Simulation summary

| Formula | System | Theory | Remark | Result |
|---|---|---|---|---|
| bare InAs(110) | N atom (in C6H18HfN3; bonded to 2 C and Hf; one of 3 alike) of the adsorbed product of the step Hf(NMe2)4 → Hf(NMe2)3* + NMe2*, coverage 0.64 per nm² | r2SCAN+rVV10 | the product may have lower forms | internuclear distance of the nitrogen-carbon bond 1.45 Å; internuclear distance of the nitrogen-hafnium bond 2.02 Å; vertical distance above the highest heavy atom of the adsorbate-free surface 2.4 Å |
| MgO(111) after surface hydroxylation, with 13.1 OH/nm² in bridging positions | N atom (bonded to 2 C and Hf; accepting an H bond from O; one of 3 alike) of intact adsorbed Hf(NMe2)4, adsorption density 1.09 nm⁻² | r2SCAN+rVV10 | - | internuclear distance of the nitrogen-carbon bond 1.45 Å; internuclear distance of the nitrogen-hafnium bond 2.10 Å; accepted H-bond length (H···acceptor, O donor) 1.95 Å; vertical distance above the highest heavy atom of the adsorbate-free surface 2.7 Å |